Calculated properties

crystal & case & method & remark & energy to add one O relative to O2 at 0 K, uncorrected [eV] \\
\hline
a shorted capacitor of polar (Pca21) Hf0.5Zr0.5O2 (111) between Ru(0001) electrodes & 6 cation planes thick, ordered alloy, hcp Ru strained to fit the film, abrupt single-domain model, polarization counted from cubic fluorite, polarized from bottom to top, with one added O atom just under cation plane 3 from the bottom (by its place in the cubic fluorite), one per 45 Å², neutral cell & LDA on r2SCAN+rVV10 geometries & not checked against measurements; the defect may be spread over several sites; includes a change in the film far from the defect; includes a slide or shear of the stack; includes the electrode's rearranging & -2.19 \\